Computed values

Within r2SCAN, Ba₄N₂FBr (R3̄m, No. 166) (remark: doubtful) is found to have an orientationally averaged electronic relative permittivity ε_r,∞ of 4.918 and a directionally averaged long-wavelength refractive index of 2.218.